compound & method & result \\
\hline
interface of In0.25Ga0.75As0.3125Sb0.6875 with In0.25Al0.75As0.5Sb0.5, pseudomorphic on InAs(001) & HSE06+SOC & ΔEc (In0.25Al0.75As0.5Sb0.5 relative to In0.25Ga0.75As0.3125Sb0.6875) 0.609 eV; ΔEv (In0.25Ga0.75As0.3125Sb0.6875 relative to In0.25Al0.75As0.5Sb0.5) 0.466 eV; theoretical bandgap of In0.25Ga0.75As0.3125Sb0.6875 0.336 eV; theoretical bandgap of In0.25Al0.75As0.5Sb0.5 1.41 eV \\
β-Al0.25Ga1.75O3/β-Al1.5In0.5O3 on β-Al0.25Ga1.75O3(−201) & a dielectric-dependent hybrid+SOC & ΔEc (β-Al1.5In0.5O3 relative to β-Al0.25Ga1.75O3) 0.792 eV; theoretical bandgap of β-Al0.25Ga1.75O3 5.31 eV; theoretical bandgap of β-Al1.5In0.5O3 6.11 eV \\
interface of β-Al0.25In0.25Ga1.5O3 with β-Al1.5In0.25Ga0.25O3, pseudomorphic on β-Al0.5Ga1.5O3(010) & a dielectric-dependent hybrid+SOC & ΔEc (β-Al1.5In0.25Ga0.25O3 relative to β-Al0.25In0.25Ga1.5O3) 1.00 eV; theoretical bandgap of β-Al0.25In0.25Ga1.5O3 5.06 eV; theoretical bandgap of β-Al1.5In0.25Ga0.25O3 6.30 eV \\
In0.875Ga0.125As/In0.25Al0.75As0.6875Sb0.3125 on In0.375Al0.625As(001) & HSE06+SOC & ΔEc (In0.25Al0.75As0.6875Sb0.3125 relative to In0.875Ga0.125As) 1.05 eV; ΔEv (In0.875Ga0.125As relative to In0.25Al0.75As0.6875Sb0.3125) 0.0948 eV; theoretical bandgap of In0.875Ga0.125As 0.376 eV; theoretical bandgap of In0.25Al0.75As0.6875Sb0.3125 1.52 eV \\